Calculated properties

[RPBE] Ag2CdGeTe2S2(100) [C2] (remark: relaxed again to a volume 10% larger than its try's): adsorption energy of H by RPBE = 0.89 eV
[RPBE] TiNb2C3 [C2/m]: adsorption energy of H by RPBE = 0.15 eV
[RPBE] ScPdSi [Pnma]: adsorption energy of H by RPBE = -0.34 eV, adsorption energy of S by RPBE = -2.048 eV, adsorption energy of H less that of S by RPBE = 1.71 eV
[RPBE] Rh3SnTe5 [P2/m], (001) surface: adsorption energy of H by RPBE = -0.19 eV, adsorption energy of CO by RPBE = -0.905 eV, adsorption energy of H less that of CO by RPBE = 0.72 eV
[RPBE] KPd3Hg2(0001) [P6/mmm] (remark: relaxed again to a volume 9% larger than its try's): adsorption energy of H by RPBE = -0.60 eV
[RPBE] Zr3Sn4Sb2(001) [C2], slab: large: adsorption energy of H by RPBE = 0.00 eV
[RPBE] Nb3S4(0001) [P63/m]: adsorption energy of H by RPBE = -0.85 eV
[RPBE] KCu3Sb2(001) [C2/m] (remark: relaxed again to a volume 9% larger than its try's): adsorption energy of H by RPBE = 0.12 eV, adsorption energy of S by RPBE = -0.53 eV, adsorption energy of H less that of S by RPBE = 0.66 eV
[RPBE] trigonal BaSi2 [P-3m1], (01-11) surface: adsorption energy of H by RPBE = -0.27 eV, adsorption energy of N by RPBE = -0.37 eV, adsorption energy of H less that of N by RPBE = 0.105 eV
[RPBE] Nb10C7 [C2/m], (10-1) surface, slab: large: adsorption energy of H by RPBE = -0.821 eV
[RPBE] Fe2Ni3(31-1) [C2/m], slab: large: adsorption energy of H by RPBE = -0.409 eV
[RPBE] TaWB(111) [Cmcm], slab: large: adsorption energy of H by RPBE = -0.826 eV
[RPBE] ZrCu2Zn(110) [Fm-3m]: adsorption energy of H by RPBE = -0.78 eV, adsorption energy of CH3 by RPBE = 0.30 eV, adsorption energy of H less that of CH3 by RPBE = -1.08 eV
[RPBE] TmFe4B [P6/mmm], (0001) surface: adsorption energy of H by RPBE = -0.75 eV, adsorption energy of OH by RPBE = -1.18 eV, adsorption energy of H less that of OH by RPBE = 0.43 eV
[RPBE] Co3Sn4(20-1) [C2/m]: adsorption energy of H by RPBE = -0.29 eV, adsorption energy of CH3 by RPBE = 0.74 eV, adsorption energy of H less that of CH3 by RPBE = -1.02 eV
[RPBE] NbO [Pm-3m], (100) surface: adsorption energy of H by RPBE = -0.46 eV, adsorption energy of OH by RPBE = -1.489 eV, adsorption energy of H less that of OH by RPBE = 1.03 eV
[RPBE] Pt2Si [I4/mmm] (remark: −0.47 eV on another face): adsorption energy of H by RPBE = 0.03 eV
[RPBE] Dy3S2(01-15) [R-3m]: adsorption energy of H by RPBE = -1.09 eV
[RPBE] Li2Pt3B(110) [P4332]: adsorption energy of H by RPBE = -0.58 eV, adsorption energy of S by RPBE = -1.663 eV, adsorption energy of H less that of S by RPBE = 1.08 eV
[RPBE] CaPt5As [R-3] (remark: −0.79 eV on another face): adsorption energy of H by RPBE = -0.33 eV
[RPBE] UNiGa5(112) [P4/mmm]: adsorption energy of H by RPBE = 0.036 eV, adsorption energy of CO by RPBE = -0.90 eV, adsorption energy of H less that of CO by RPBE = 0.94 eV
[RPBE] PrMg4Pd2 [P42/mnm]: adsorption energy of H by RPBE = -0.51 eV, adsorption energy of H less that of CO by RPBE = 0.52 eV
[RPBE] Na3ZnSb3(20-1) [C2/m] (remark: relaxed again to a volume 10% larger than its try's): adsorption energy of H by RPBE = 0.34 eV, adsorption energy of OH by RPBE = 0.12 eV, adsorption energy of H less that of OH by RPBE = 0.22 eV
[RPBE] monoclinic Cu6Sn5: adsorption energy of H by RPBE = -0.04 eV, adsorption energy of O by RPBE = 0.52 eV, adsorption energy of H less that of O by RPBE = -0.55 eV